Relaxed structures from a DFT study of Ir(cod)Cp adsorbed on Ir(211) precovered with 7.7 CO per nm²

They can include metastable forms and reference structures, such as a clean host or a free molecule. Learned potentials proposed many of the starting structures, and made any amorphous part.

A slab (C27H17Ir121O14), relaxed in rev-vdW-DF2 with the first 60 atoms held:
179
Lattice="13.643 0 0 -2.7286 13.3674 0 0 0 30" pbc="T T F"
Ir 6.822 0 6
Ir -0.273 1.337 6
Ir 6.276 2.674 6
Ir -0.819 4.01 6
Ir 5.73 5.347 6
Ir -1.364 6.684 6
Ir 5.184 8.02 6
Ir -1.91 9.357 6
Ir 4.639 10.694 6
Ir -2.456 12.031 6
Ir 2.183 0.446 6.788
Ir 8.732 1.782 6.788
Ir 1.637 3.119 6.788
Ir 8.186 4.456 6.788
Ir 1.091 5.792 6.788
Ir 7.64 7.129 6.788
Ir 0.546 8.466 6.788
Ir 7.094 9.803 6.788
Ir 0 11.139 6.788
Ir 6.549 12.476 6.788
Ir 11.187 0.891 7.575
Ir 4.093 2.228 7.575
Ir 10.642 3.565 7.575
Ir 3.547 4.901 7.575
Ir 10.096 6.238 7.575
Ir 3.002 7.575 7.575
Ir 9.55 8.912 7.575
Ir 2.456 10.248 7.575
Ir 9.004 11.585 7.575
Ir 1.91 12.922 7.575
Ir 0 0 8.363
Ir 6.549 1.337 8.363
Ir -0.546 2.674 8.363
Ir 6.003 4.01 8.363
Ir -1.091 5.347 8.363
Ir 5.457 6.684 8.363
Ir -1.637 8.02 8.363
Ir 4.912 9.357 8.363
Ir -2.183 10.694 8.363
Ir 4.366 12.031 8.363
Ir 9.004 0.446 9.151
Ir 1.91 1.782 9.151
Ir 8.459 3.119 9.151
Ir 1.364 4.456 9.151
Ir 7.913 5.792 9.151
Ir 0.819 7.129 9.151
Ir 7.367 8.466 9.151
Ir 0.273 9.803 9.151
Ir 6.822 11.139 9.151
Ir -0.273 12.476 9.151
Ir 4.366 0.891 9.938
Ir 10.914 2.228 9.938
Ir 3.82 3.565 9.938
Ir 10.369 4.901 9.938
Ir 3.274 6.238 9.938
Ir 9.823 7.575 9.938
Ir 2.729 8.912 9.938
Ir 9.277 10.248 9.938
Ir 2.183 11.585 9.938
Ir 8.732 12.922 9.938
Ir 13.352 1.336 10.699
Ir 6.253 2.672 10.705
Ir 12.801 4.01 10.706
Ir 5.715 5.35 10.7
Ir 12.253 6.683 10.711
Ir 5.167 8.018 10.717
Ir 11.712 9.357 10.711
Ir 4.631 10.695 10.719
Ir 11.173 12.022 10.708
Ir 4.088 13.362 10.702
Ir 2.16 0.435 11.471
Ir 8.691 1.768 11.504
Ir 1.608 3.128 11.476
Ir 8.176 4.443 11.461
Ir 1.056 5.785 11.498
Ir 7.624 7.124 11.496
Ir 0.534 8.493 11.497
Ir 7.076 9.818 11.491
Ir -0.022 11.152 11.524
Ir 6.524 12.482 11.52
Ir 4.092 2.23 12.234
Ir 1.916 12.916 12.242
Ir 11.196 0.871 12.29
Ir 10.636 3.547 12.276
Ir 3.541 4.9 12.262
Ir 10.075 6.235 12.328
Ir 3.009 7.591 12.287
Ir 9.531 8.907 12.312
Ir 2.466 10.266 12.312
Ir 8.988 11.564 12.312
Ir 13.094 2.672 13.04
Ir 13.636 0.008 13.057
Ir 6.003 4.032 13.088
Ir 5.449 6.671 13.097
Ir -1.626 8.023 13.06
Ir 4.935 9.326 13.072
Ir 11.429 10.684 13.054
Ir 4.356 12.039 13.062
Ir 6.571 1.36 13.232
Ir -1.078 5.375 13.211
Ir 1.87 1.765 13.748
Ir 8.428 3.152 13.753
Ir 0.796 7.155 13.804
Ir 7.845 5.786 13.863
Ir 7.328 8.418 13.858
Ir 8.991 0.481 13.986
Ir 1.289 4.387 13.984
Ir 0.204 9.81 13.964
Ir 6.762 11.107 13.979
Ir -0.397 12.491 14.015
Ir 4.286 0.881 14.48
Ir 3.248 6.194 14.533
Ir 11.04 2.241 14.589
Ir 3.756 3.539 14.558
Ir 9.819 7.56 14.601
Ir 9.263 10.201 14.6
Ir 2.219 11.641 14.605
Ir 8.799 12.918 14.59
Ir 10.254 4.851 14.718
Ir 2.802 8.937 14.661
C 12.1 5.654 15.142
C 6.034 1.551 15.194
C 1.867 7.253 15.638
C 6.133 11.171 15.703
C 8.872 0.67 15.835
C 0.955 4.178 15.791
H 5.022 7.705 15.817
C 0.043 9.866 15.805
C -0.914 12.731 15.767
H -1.61 8.304 16.089
O 6.474 1.903 16.235
O -1.059 6.022 16.161
C 10.989 8.568 16.198
C 11.802 2.249 16.279
H 5.634 4.314 16.305
Ir 7.572 7.171 16.266
C 10.479 9.952 16.308
C 3.609 3.071 16.355
C 3.205 9.471 16.4
C 2.396 12.23 16.363
C 9.163 12.823 16.402
C 10.107 4.466 16.523
H 11.134 10.805 16.48
H 3.946 5.807 16.66
C 5.49 7.3 16.716
H 7.883 4.5 16.818
O 1.491 7.139 16.772
C 9.118 9.85 16.791
O 5.757 11.288 16.794
O 0.829 4.037 16.929
C 10.073 7.694 16.854
O -1.229 12.896 16.87
O 8.878 0.763 16.988
O -0.008 9.931 16.962
C 5.792 4.859 17.247
H 6.161 9.275 17.204
O 12.312 2.285 17.318
C 7.234 5.249 17.272
C 4.841 6.053 17.282
H 10.406 6.774 17.324
C 8.903 8.459 17.297
H 8.598 10.659 17.296
O 3.498 2.765 17.468
C 6.17 8.242 17.532
O 3.409 9.652 17.524
O 2.533 12.56 17.466
O 9.411 12.781 17.535
O 10.155 4.262 17.664
H 5.596 4.138 18.061
C 7.767 6.129 18.236
H 4.433 6.253 18.287
H 8.834 6.047 18.445
H 8.675 8.435 18.367
C 6.333 8.072 19.021
C 6.934 6.7 19.374
H 6.966 8.883 19.411
H 5.347 8.216 19.5
H 6.138 5.983 19.628
H 7.564 6.785 20.27
